{"compound": "orthorhombic Ga2SnTi5O2", "space_group": "Amm2", "method": "HSE06", "DOS within ~0.2 eV of EF [states/eV per atom]": 0.328}
{"compound": "orthorhombic Pb3Hg2S3Se2", "space_group": "Imm2", "method": "PBEsol", "DOS within ~0.2 eV of EF [states/eV per atom]": 0.157}